Computed values

## isolated neutral Ga–Y atom pair, lowest electronic state found, spin-unrestricted
scalar-relativistic r²SCAN results
mean-square total spin ⟨S²⟩ at a distance of 2.2 Å: 6.00
mean-square total spin ⟨S²⟩ at a distance of 2.4 Å: 2.68

## gas-phase reaction Zr(OMe)3(OEt) → Zr(OH)(OMe)3 + C2H4
PBE0-D3(BJ) results
magnitude of the imaginary frequency at the transition state: 1980 cm-1
TS C-H bond distance (cleaving bond): 1.410 angstrom
TS O-C bond distance (cleaving bond): 1.854 angstrom
R_TS(O-H) for bond formation: 1.247 angstrom

## surface reaction cyclo[CH(SiI)CHCHCHCH]* → (C5H5)* + SiI* over the Si-terminated (10-12) plane of NbSi2
r²SCAN+rVV10//rev-vdW-DF2 results
remark: the same calculation in rev-vdW-DF2 missed its lab check; the barrier may be too low, as DFT didn't follow the whole path
transition-state energy relative to the adsorbed reactant: 0.60 eV

## gaseous GeCl3(O2CH)⁺, doublet, cation of: trichloro(formato)germane
ωB97X-D3(BJ) results
highest Hirshfeld atomic spin density on any Cl atom: 0.31
Hirshfeld spin population on the formato ligand: 0.68

## aqueous cleavage of the Si-O bond of SiF3-OH by OH⁻, 3 further explicit waters, etchant at 1 mol/L, associative path
ωB97M-V/SMD//B3LYP-D4 results
remark: this method missed its lab check
gas-phase electronic term ΔE‡_gas of the Gibbs energy of activation at 25 °C: 137.0 kJ/mol
ΔΔG‡_solv (continuum model, 25 °C): -52.9 kJ/mol
zero-point component ΔE_ZPE of the Gibbs activation energy at 25 °C: -19.6 kJ/mol
thermal enthalpy contribution to the Gibbs free energy of activation at 25 °C: -2.5 kJ/mol
entropic component of the activation free energy (−TΔS, 25 °C): 5.9 kJ/mol

## a-InGaZnO4 (cooling rate 3 K/ps), O atom (bonded to 1 In, 1 Ga and 1 Zn; 3.99 Å from the defect) at an O vacancy holding one H (charge -1; as H on metal; the missing O was bonded to 2 In, 1 Ga and 1 Zn; nearest metals In at 1.3 Å, In at 2.1 Å, Ga at 2.3 Å, Zn at 2.7 Å and Ga at 3.4 Å)
DFT-r2SCAN results
remark: such values missed their lab check; a learned potential made the glass; metals trap two of the electrons, and in HSE06 such forms are almost never as stable as charge +1
¹⁷O C_Q: 3.64 MHz
η_Q: 0.67

## non-crystalline Al2O3 with 7.2 surface OH groups per square nanometer, reaction [C11H19O2]* + Mo(CO)6 → [C11H19O2]Mo(CO)5* + CO at a full inhibitor layer of 2,2,6,6-tetramethyl-3,5-heptanedione (enol) (bound by Hthd + OH* → C11H19O2* + H2O; 1.8 per nm²), 1.11 nm² cell, gas at 10 Pa
transition-state theory on ωB97M-V//r²SCAN+rVV10 results
remark: not checked against measurements; one patch of a glass that a learned potential made; the slab has a lower form; with estimated vibrations
common logarithm of the net per-site reaction rate in s⁻¹ at 150 °C, competition from other reactions ignored: -18.8
common logarithm of the net per-site reaction rate in s⁻¹ at 250 °C, competition from other reactions ignored: -15.3
common logarithm of the net per-site reaction rate in s⁻¹ at 350 °C, competition from other reactions ignored: -12.9

## reaction MoF* + H* → Mo* + HF* on Mo/N-terminated β-Mo2N(001)
harmonic transition-state theory on r²SCAN+rVV10//rev-vdW-DF2 results
remark: the same calculation in rev-vdW-DF2 missed its lab check on barriers; the saddle is only one stage's, and another may be higher; DFT didn't follow the whole path
log₁₀(k_1/s⁻¹), forward step, per site with θ = 1 for each adsorbed reactant, T = 200 °C: -14.2
log₁₀(k_1/s⁻¹), forward step, per site with θ = 1 for each adsorbed reactant, T = 300 °C: -9.3
log₁₀(k_1/s⁻¹), forward step, per site with θ = 1 for each adsorbed reactant, T = 400 °C: -5.9
common logarithm of the rate constant of the back reaction in s⁻¹ per site, at 300 °C and unit coverages: 10.9